First-principles data

DFT-r2SCAN predicts that Al on one Ir site paired with F displaced from the center of a second, vacant Ir site in Ir in #225 (separated by 4.41 Å, their lattice sites by 4.72 Å, 1 host atom adjacent to both, 3 Ir around F, 108-site supercell) has a shortest F-Ir interatomic distance of 2.24 Å and a F off-site displacement of 0.70 Å.